DFT results

According to r²SCAN, Al₅Sc₃ (Pnma) has a ⟨V_Bader⟩(Sc) of 12.4 Å³ and a ⟨V_Bader⟩(Al) of 22.4 Å³.
At the r²SCAN level, Cs2PtHgH6 (P-3m1) shows a ⟨V_Bader⟩(Cs) of 40.5 Å³, a ⟨V_Bader⟩(Pt) of 20.9 Å³, a ⟨V_Bader⟩(Hg) of 49.7 Å³ and a ⟨V_Bader⟩(H) of 10.6 Å³.
At the r2SCAN+rVV10 level, C₇H₅Cl₂NO (P1̄) shows a ⟨V_Bader⟩(C) of 9.9 Å³, a ⟨V_Bader⟩(H) of 5.2 Å³, a ⟨V_Bader⟩(O) of 15.9 Å³, a ⟨V_Bader⟩(N) of 13.2 Å³ and a ⟨V_Bader⟩(Cl) of 28.5 Å³.
According to r²SCAN, InIrLa₂ (Cmcm) has a ⟨V_Bader⟩(La) of 24.7 Å³, a ⟨V_Bader⟩(Ir) of 31.8 Å³ and a ⟨V_Bader⟩(In) of 35.0 Å³.
According to r²SCAN, Au₇MgCa₂ (P4̄m2) has a ⟨V_Bader⟩(Ca) of 13.9 Å³, a ⟨V_Bader⟩(Mg) of 6.2 Å³ and a ⟨V_Bader⟩(Au) of 25.5 Å³.
According to r2SCAN+rVV10, CsNaBaBr4 (P21/m) has a ⟨V_Bader⟩(Cs) of 41.1 Å³, a ⟨V_Bader⟩(Na) of 9.7 Å³, a ⟨V_Bader⟩(Ba) of 28.6 Å³ and a ⟨V_Bader⟩(Br) of 45.4 Å³.
At the r²SCAN level, HfRhLi₄O₆ (C2) shows a ⟨V_Bader⟩(Li) of 3.0 Å³, a ⟨V_Bader⟩(Rh) of 10.8 Å³, a ⟨V_Bader⟩(Hf) of 9.7 Å³ and a ⟨V_Bader⟩(O) of 13.5 Å³.
According to r²SCAN, Au₆RhBa₁₂ (R3̄) has a ⟨V_Bader⟩(Ba) of 37.5 Å³, a ⟨V_Bader⟩(Rh) of 43.7 Å³ and a ⟨V_Bader⟩(Au) of 53.4 Å³.
At the r2SCAN+rVV10 level, PaBa₂CsS₅ (Immm) shows a ⟨V_Bader⟩(Cs) of 40.8 Å³, a ⟨V_Bader⟩(Ba) of 28.6 Å³, a ⟨V_Bader⟩(Pa) of 18.2 Å³ and a ⟨V_Bader⟩(S) of 35.2 Å³.
At the r²SCAN level, Ga₇InCa₂ (P4̄m2) shows a ⟨V_Bader⟩(Ca) of 15.3 Å³, a ⟨V_Bader⟩(In) of 24.5 Å³ and a ⟨V_Bader⟩(Ga) of 21.9 Å³.
At the r²SCAN level, Mo₄Nd₂O₁₅ (P1̄) shows a ⟨V_Bader⟩(Nd) of 16.3 Å³, a ⟨V_Bader⟩(Mo) of 10.6 Å³ and a ⟨V_Bader⟩(O) of 16.6 Å³.
At the r²SCAN level, PtZr₂Hf (Imm2) shows a ⟨V_Bader⟩(Hf) of 18.9 Å³, a ⟨V_Bader⟩(Zr) of 17.0 Å³ and a ⟨V_Bader⟩(Pt) of 27.7 Å³.
At the r²SCAN level, Zn₃Au₄Cu₄ (Immm) shows a ⟨V_Bader⟩(Cu) of 11.7 Å³, a ⟨V_Bader⟩(Au) of 19.0 Å³ and a ⟨V_Bader⟩(Zn) of 11.3 Å³.
At the r2SCAN+rVV10 level, PaScRb₂Se₄ (P2/m) shows a ⟨V_Bader⟩(Rb) of 27.5 Å³, a ⟨V_Bader⟩(Sc) of 11.7 Å³, a ⟨V_Bader⟩(Pa) of 22.2 Å³ and a ⟨V_Bader⟩(Se) of 35.6 Å³.
According to r2SCAN+rVV10, Ta₃TeBr₄Cl₃ (P3m1) has a ⟨V_Bader⟩(Ta) of 14.2 Å³, a ⟨V_Bader⟩(Te) of 34.8 Å³, a ⟨V_Bader⟩(Br) of 32.0 Å³ and a ⟨V_Bader⟩(Cl) of 27.2 Å³.
According to r²SCAN, beta-NH₄LiSO₄ (Pna2₁) has a ⟨V_Bader⟩(Li) of 3.0 Å³, a ⟨V_Bader⟩(N) of 15.7 Å³, a ⟨V_Bader⟩(H) of 2.6 Å³, a ⟨V_Bader⟩(S) of 3.5 Å³ and a ⟨V_Bader⟩(O) of 17.0 Å³.